Simulation summary

Q: What does HSE give for ScInW2O8 (P-3m1)?
A: The theoretical electronic band gap is 4.34 eV.

Q: What does HSE give for monoclinic Tm5V2O12 (C2/m, no. 12) (remark: 4f levels left out)?
A: The theoretical electronic band gap is 1.95 eV.

Q: What does HSE give for Eu(OH)3 (P63/m)?
A: The theoretical electronic band gap is 3.29 eV.

Q: What does HSE give for IrPdSb (P21/m)?
A: The theoretical electronic band gap is 0.00 eV.